Calculated properties

1. fluorinated monoclinic HfO2(-111) with 18.3 F per nm², after 2.3 exchanges per nm² of O for 2 F, one impact of a neutral 25 eV Ar atom, incident along the normal, on a line that passes 1.32 Å from F 1.0 Å above the top and 0.56 Å from Hf 0.5 Å below the top, slab at 0 K, depths below the host's highest atom, negative above it: r2SCAN molecular dynamics (remark: the total energy wasn't well conserved; one trajectory, not a mean) E_kin,slab(t = 532.6 fs) 4.42 eV
2. initially bare TiN(100), after 2.8 exchanges per nm² of N for 3 Cl, one impact of a neutral 25 eV Ar atom, incident along the normal, aimed at a point 0.1 Å from the highest Ti atom, on a line that passes 0.10 Å from Ti at the top and 0.09 Å from N 1.9 Å below the top, slab at 0 K, depths below the host's highest atom, negative above it: r2SCAN molecular dynamics (remark: one trajectory, not a mean) E_kin,slab(t = 174 fs) 10.20 eV, E_kin,slab(t = 258.2 fs) 7.63 eV